r2SCAN+rVV10 with HSE06 band edges gives P63/mmc Tl(0001) on Ia-3 Lu2O3(110) (remark: this method failed a lab check: a barrier's change between two metals on one substrate) an electron barrier of 2.44 eV and a hole barrier of 3.28 eV.
r2SCAN+rVV10 with HSE06 band edges predicts that BaTiSi3O9(0001) [P-6c2] contacted by Nb(110) [Im-3m] (remark: this method failed a lab check: a barrier's change between two metals on one substrate) has an electron barrier of 0.951 eV and a hole barrier of 4.12 eV.
r2SCAN with HSE06 band edges gives TiSi on Ge(111) an electron barrier of 0.397 eV and a hole barrier of 0.256 eV.
r2SCAN with HSE06 band edges gives TiSi on SiGe(110) an electron barrier of 0.633 eV and a hole barrier of 0.401 eV.
r2SCAN+rVV10 with HSE06 band edges predicts that Bi2O2S(021) [Pnnm] contacted by Al(110) [Fm-3m] (remark: this method failed a lab check: a barrier's change between two metals on one substrate) has an electron barrier of -0.612 eV and a hole barrier of 1.95 eV.
r2SCAN+rVV10 with HSE06 band edges gives SrTiO3(110) [Pm-3m] contacted by FeCo(110) [Pm-3m] (remark: this method failed a lab check: a barrier's change between two metals on one substrate) an electron barrier of 0.133 eV and a hole barrier of 3.20 eV.
r2SCAN+rVV10 with HSE06 band edges gives B2O3(01-11) [P3121] contacted by TiRu(110) [Pm-3m] (remark: this method failed a lab check: a barrier's change between two metals on one substrate) an electron barrier of 3.26 eV and a hole barrier of 5.25 eV.
r2SCAN+rVV10 with HSE06 band edges gives Sb2S3(101) [Pnma] contacted by MnIr(112) [P4/mmm], coincidence cell 2 (remark: this method failed a lab check: a barrier's change between two metals on one substrate) an electron barrier of 1.30 eV and a hole barrier of 0.481 eV.
r2SCAN+rVV10 with HSE06 band edges predicts that 1L-MoTe2 on a Td-MoTe2 electrode (remark: this method failed a lab check: a barrier's change between two contacts, against spectra) has an electron barrier of 1.08 eV and a hole barrier of 0.300 eV.